Computed values

rhombohedral Mg2LaNbO6 in R3 | HISS | theoretical smallest direct gap: 6.236 eV
In3Al2As5 in R3m, at 1 GPa | DFT (r2SCAN) | theoretical band gap: 0.8 eV
rhombohedral Ti2Ge5C7 in R3m, +1.2% equibiaxial strain in (0001) | DFT (r2SCAN) | theoretical smallest direct gap: 1.813 eV
rhombohedral TiAlO3 in R-3 | DFT (r2SCAN) | lattice constant a: 4.895 Å | lattice constant c: 13.76 Å | density: 4.287 g/cm³ | mean distance to the nearest neighbour: 1.886 Å | shortest distance from O to its first shell of neighbours: 1.855 Å | longest distance from O to its first shell of neighbours: 2.103 Å